DFT results

* Mn₂ScBC (Cmcm, No. 63): r2SCAN CIELAB lightness 78, colour parameter a* 2, b* 1, C*ab 2
* MnAsO₄·H₂O (C2/c, No. 15): r2SCAN+U electron effective mass for density of states calculations 5.3 m₀, Nc at 300 K 3.1e+20 per cm³, spacing of the two lowest conduction bands in the spin channel of the CBM 0.00 eV, hole effective mass 9.3 m₀, hole density-of-states effective mass 10 m₀, effective density of states for holes at T = 300 K 8.2e+20 per cm³
* AgScLa₂ (P4mm, No. 99): r2SCAN silver 4d occupation number per atom 9.7, occupied Ag 4d band center relative to the Fermi level -5.11 eV
* Ge(SO4)2 (C2/m): r2SCAN + SOC valence-band spin-splitting energy 0.00 meV, VB spin-splitting coefficient α 0.00 eV Å, spin splitting of the conduction band 0.00 meV, k-linear conduction-band spin-splitting coefficient 0.00 eV Å
* AuCa₃Sr (P2₁/m, No. 11): r2SCAN E_f -0.4 eV atom⁻¹
* CsNpSeS (P-3m1): r2SCAN+rVV10 cesium 5p occupation number per atom 6.0, band center ε_5p − E_VBM of occupied Cs states -9.94 eV, neptunium 6d occupation number per atom 1.9, neptunium 5f occupation number per atom 4.2, band center ε_5f − E_VBM of occupied Np states -1.03 eV, selenium 4p occupation number per atom 4.7
* Mn₂₁Nb₂B₆ (Fm3̄m, No. 225): r2SCAN magnetic moment at the Nb site -0.58 μB
* MgHfCuIn (P4mm): r2SCAN principal component of the electric field gradient at the magnesium site -0.11 ×10²¹ V/m², quadrupole asymmetry parameter for magnesium 0.00, magnitude of the Mg quadrupole coupling constant 0.530 MHz, highest nuclear quadrupole resonance frequency of magnesium 0.159 MHz, principal component of the electric field gradient at the hafnium site 10.2 ×10²¹ V/m², quadrupole asymmetry parameter for hafnium 0.00